When Co3NiAg4Cu8 in #156 is calculated with EAM (force field), the incompressibility is 127 GPa.